r2SCAN gives BiSbO2S [C2/m] a calculated direct gap E_g^dir of 1.66 eV.